Compound & System & Method & Remark & Result \\
\hline
(2×1)-reconstructed Si(100) carrying one F on every dimer atom & etch step (*Si)SiF3 + Cl(g) → *Si• + SiClF3(g) (Cl• breaking the last Si-Si back bond; once the site has reacted with 2 F2), cell area 1.18 nm² & transition-state theory on r2SCAN+rVV10 & this method missed its lab check on barriers; a barrierless path may exist; semilocal DFT tends to lower or remove radicals' barriers & log10 of the rate constant of crossing the barrier in s⁻¹ (from the adsorbed state, 25 °C) 9.9; log10 of the rate constant of crossing the barrier in s⁻¹ (from the adsorbed state, 250 °C) 10.9 \\
β-Si$_3$N$_4$(0001) with respective NH$_2$ and NH surface densities of 6.0 and 6.0 nm⁻² & reaction N-H* + InEt3 → N-InEt2* + C2H6 (first ligand exchange), simulation cell of area 1.50 nm² & transition-state theory on rev-vdW-DF2//r2SCAN+rVV10 & r2SCAN+rVV10 missed its lab check on barriers & log10 of the rate constant of crossing the barrier in s⁻¹ (from the adsorbed state, 100 °C) -2.0; log10 of the rate constant of crossing the barrier in s⁻¹ (from the adsorbed state, 200 °C) 1.2; log10 of the rate constant of crossing the barrier in s⁻¹ (from the adsorbed state, 300 °C) 3.2; log10 of the rate constant of crossing the barrier in s⁻¹ (from the adsorbed state, 400 °C) 4.7 \\